First-principles data

At the PET-OMat-S (machine-learned potential) level, neutral antisite gold on the silicon sublattice (Au_Si) in YAu2Al4Si in P4/nmm (pure-element reservoirs, 32-atom supercell) shows a formation energy of -0.5 eV.
At the OFR2 level, a neutral vacant lanthanum site (Vac_La) in MgLa2Si2 in P4/mbm (pure-element reservoirs, 30-atom supercell) (remark: doubtful: it includes the strain energy of another functional's geometry) shows a formation energy of 4.1 eV.
At the HSE06 level, a neutral native ruthenium interstitial (Ru_i) in KRuTeO6 in P312 (pure-element reservoirs, 27-atom supercell) (remark: not the ground state; doubtful: it includes the strain energy of another functional's geometry) shows a formation energy of -1.6 eV.
At the MS0 level, a neutral S vacancy in HgSnS in P-1 (36-atom cell, from the pure elements) (remark: doubtful: it includes the strain energy of another functional's geometry) shows a formation energy of 1.4 eV.
At the r2SCAN+D3(BJ)-ATM level, a neutral O interstitial in YSc2GaN in P4/mmm (30-atom cell, from the pure elements) shows a formation energy of -4.4 eV.
According to MACE-MPA-0 (machine-learned potential), a neutral H interstitial in InGaBP3 in Cm (36-atom cell, from the pure elements) has a formation energy of 0.0 eV.
At the mBEEF level, a neutral vacant rhodium site (Vac_Rh) (11-fold site) in ZrRh3Ge2 in P63/mmc (pure-element reservoirs, 36-atom supercell) (remark: doubtful: it includes the strain energy of another functional's geometry) shows a formation energy of 2.6 eV.
According to GGA-PBEsol, a neutral native oxygen interstitial (O_i) in Zn4HfSnO8 in P2/m (pure-element reservoirs, 28-atom supercell) has a formation energy of 1.2 eV.
At the HSE06 level, a neutral Y vacancy in Y2ZnAl in P4/mmm (32-atom cell, from the pure elements) (remark: doubtful: it includes the strain energy of another functional's geometry) shows a formation energy of 2.5 eV.
At the optB88-vdW level, a neutral vacant zirconium site (Vac_Zr) (site 2 of 2) in zirconia in C2/m (oxygen-rich, 36 atoms/cell) (remark: doubtful: it includes the strain energy of another functional's geometry) shows a formation energy of 6.3 eV.
According to MACE-MPA-0+D3(BJ) (machine-learned potential), a neutral vacant magnesium site (Vac_Mg) (site 1 of 3) in CaMg6ZnO8 in P4/mmm (pure-element reservoirs, 32-atom supercell) has a formation energy of 7.1 eV.
At the r²SCAN level, a neutral fluorine interstitial defect (F_i) in SnZnGe2O6 in R3 (pure-element reservoirs, 40-atom supercell) shows a formation energy of -1.8 eV.
At the HSE06 level, neutral antisite aluminum on the magnesium sublattice (Al_Mg) in MgLaGa2Al in I-4m2 (pure-element reservoirs, 25-atom supercell) (remark: doubtful: it includes the strain energy of another functional's geometry) shows a formation energy of 0.0 eV.
At the N12 level, a neutral vacant zinc site (Vac_Zn) in ZnAl2SeTe3 in P1 (pure-element reservoirs, 35-atom supercell) (remark: doubtful: it includes the strain energy of another functional's geometry) shows a formation energy of 2.2 eV.
At the LDA level, a neutral vacant platinum site (Vac_Pt) in Ca2PtAl3 in P63/mmc (pure-element reservoirs, 36-atom supercell) (remark: doubtful: it includes the strain energy of another functional's geometry) shows a formation energy of 4.1 eV.
According to GGA-PBEsol, neutral antisite nitrogen on the phosphorus sublattice (N_P) (site 2 of 3) in Ga6NP3As2 in P1 (pure-element reservoirs, 24-atom supercell) has a formation energy of 1.3 eV.
At the GGA-PBEsol level, a neutral native selenium interstitial (Se_i) in ordered HgSe0.5Te0.5 in R3m (pure-element reservoirs, 32-atom supercell) shows a formation energy of 1.0 eV.
At the HSE06 level, a neutral vacant zinc site (Vac_Zn) (site 2 of 3) in LaHf2Zn9 in R-3m (pure-element reservoirs, 36-atom supercell) (remark: doubtful: it includes the strain energy of another functional's geometry) shows a formation energy of 0.7 eV.
At the HSE06 level, a neutral P vacancy (site 1 of 3) in InAl5P3Sb3 in P3m1 (48-atom cell, from the pure elements) (remark: doubtful: it includes the strain energy of another functional's geometry) shows a formation energy of 3.8 eV.
At the GGA-PBEsol level, a neutral vacant nitrogen site (Vac_N) (site 3 of 3) in Ti8N4O in P-4m2 (pure-element reservoirs, 26-atom supercell) shows a formation energy of 4.2 eV.
At the r²SCAN level, a neutral boron interstitial defect (B_i) in SrCu in Pnma (copper-rich, 32 atoms/cell) shows a formation energy of 1.2 eV.
According to GGA-PBEsol, a neutral vacant yttrium site (Vac_Y) (next to 2 Sn, 6 Y and 6 Zn) in Y6Zn5Sn in Immm (pure-element reservoirs, 24-atom supercell) has a formation energy of 2.1 eV.
According to GGA-PBEsol, a neutral vacant germanium site (Vac_Ge) (next to 5 Ge, 2 Nb and 3 Ti) in TiNb2Ge6 in C222 (pure-element reservoirs, 36-atom supercell) has a formation energy of 2.2 eV.
At the GGA-PBEsol level, neutral antisite yttrium on the tellurium sublattice (Y_Te) in Y5SnTe4 in I4/m (pure-element reservoirs, 30-atom supercell) shows a formation energy of 5.2 eV.